Calculated properties

Formula & Case & Theory & Remark & Minimum energy thermochemically required for the reaction at 0 K [eV] \\
\hline
dissociative electron attachment to gas-phase MoCl₂I yielding I⁻ and MoCl₂ & - & r²SCAN-D4//ωB97X-D3(BJ) & not checked against measurements & -0.28 \\
SiH⁻ formation by dissociative electron capture in gaseous SiH(vinyl) with loss of a C₂H₃ radical & - & r²SCAN-D4//ωB97X-D3(BJ) & not checked against measurements & 1.92 \\
formation of the GaHF⁺/Cl⁻ ion pair in electron collisions with free GaHFCl molecules & - & PBE0-D3(BJ)//ωB97X-D3(BJ) & not checked against measurements & 8.74 \\
the gas-phase dissociative ionization e⁻ + GaMe2(OMe) → GaMe(OMe) + CH3⁺ + 2 e⁻ & - & CCSD(T)//ωB97X-D3(BJ) & not checked against measurements & 13.04 \\
gas-phase electron-impact dissociative ionization Zn(SiH₃)₂ + e⁻ → SiH₃⁺ + Zn(SiH₃) + 2e⁻ & - & B2GP-PLYP-D3(BJ)//ωB97X-D3(BJ) & not checked against measurements & 10.80 \\
gas-phase dissociative electron attachment e⁻ + ZrF4(SMe2) → ZrF3(SMe2)⁻ + F & - & ωB97M-V//ωB97X-D3(BJ) & not checked against measurements; a ground state's spin is unsure & 6.27 \\
gas-phase ion-pair formation e⁻ + GeMe(OMe)3 → GeMe(OMe)2⁺ + OCH3⁻ + e⁻ & - & PBE0-D3(BJ)//ωB97X-D3(BJ) & not checked against measurements & 8.96 \\
the gas-phase ion-pair formation e⁻ + Rh(acac)(CO) → Rh(acac)⁻ + CO⁺ + e⁻ & acac: acetylacetonato & B2GP-PLYP-D3(BJ)//ωB97X-D3(BJ) & not checked against measurements; a ground state's spin is unsure & 16.02 \\
gas-phase electron-impact dissociative ionization CoF₂(NH₂) + e⁻ → NH₂⁺ + CoF₂ + 2e⁻ & - & r²SCAN-D4//ωB97X-D3(BJ) & not checked against measurements & 13.23 \\
the gas-phase dissociative electron attachment e⁻ + SnF4(NHMe2) → SnF3(NHMe2)⁻ (as loosely held pieces) + F & - & B2GP-PLYP-D3(BJ)//ωB97X-D3(BJ) & not checked against measurements & 1.40 \\
dissociative ionization of gas-phase InClI by electron impact to give InI⁺ + Cl + 2e⁻ & - & CCSD(T)//ωB97X-D3(BJ) & not checked against measurements & 10.72 \\
gas-phase dissociative electron attachment e⁻ + GeH(OMe)2 → Ge(OMe)2 + H⁻ & - & ωB97M-V//ωB97X-D3(BJ) & not checked against measurements & 0.26 \\
formation of the B(CF₃)Cl⁺/Cl⁻ ion pair in electron collisions with free B(CF₃)Cl₂ molecules & - & PBE0-D3(BJ)//ωB97X-D3(BJ) & not checked against measurements & 9.90 \\
gas-phase ion-pair formation e⁻ + GaMe2(NEt2) → GaMe2⁻ + NEt2⁺ (rearranged) + e⁻ & - & B2GP-PLYP-D3(BJ)//ωB97X-D3(BJ) & not checked against measurements & 7.60 \\
gas-phase dissociative ionization e⁻ + GaMe(OH)2 → Ga(OH)2⁺ + CH3 + 2 e⁻ & - & B2GP-PLYP-D3(BJ)//ωB97X-D3(BJ) & not checked against measurements & 10.94 \\
dissociative electron capture by gaseous NbI₅ to give NbI₄⁻ and atomic iodine & - & r²SCAN-D4//ωB97X-D3(BJ) & not checked against measurements & -1.41 \\
dissociative electron attachment to gas-phase MoCl₃Br yielding Br⁻ and MoCl₃ & - & ωB97M-V//ωB97X-D3(BJ) & not checked against measurements & -0.62 \\
dissociative electron attachment to gas-phase HfF₄(PH₃) yielding F⁻ and HfF₃(PH₃) & - & PBE0-D3(BJ)//ωB97X-D3(BJ) & not checked against measurements & 3.55 \\
gas-phase electron-impact dissociative ionization La(SiH₃)Cl₂ + e⁻ → SiH₃⁺ + LaCl₂ + 2e⁻ & - & B2GP-PLYP-D3(BJ)//ωB97X-D3(BJ) & not checked against measurements & 10.33 \\
gas-phase electron-impact dissociative ionization Ir(SiH₃)(CO)₂ + e⁻ → SiH₃⁺ + Ir(CO)₂ + 2e⁻ & - & CCSD(T)//ωB97X-D3(BJ) & not checked against measurements; includes a large, rough spin-orbit shift & 11.00 \\
gas-phase electron-impact dissociative ionization FeCl₂(CO)₂ + e⁻ → CO⁺ + FeCl₂(CO) + 2e⁻ & - & B2GP-PLYP-D3(BJ)//ωB97X-D3(BJ) & not checked against measurements & 14.56 \\
gas-phase dissociative ionization e⁻ + SiCl4(NHMe2) → SiCl3(NHMe2)⁺ + Cl + 2 e⁻ & - & B2GP-PLYP-D3(BJ)//ωB97X-D3(BJ) & not checked against measurements & 9.06 \\
gas-phase dissociative ionization e⁻ + Ta(NEt)I3 → Ta(NEt)I2 + I⁺ + 2 e⁻ & - & PBE0-D3(BJ)//ωB97X-D3(BJ) & not checked against measurements; includes a large, rough spin-orbit shift & 13.89 \\
the gas-phase dissociative electron attachment e⁻ + InCl2(NMe3) → InCl(NMe3)⁻ + Cl & - & B2GP-PLYP-D3(BJ)//ωB97X-D3(BJ) & not checked against measurements & 2.21 \\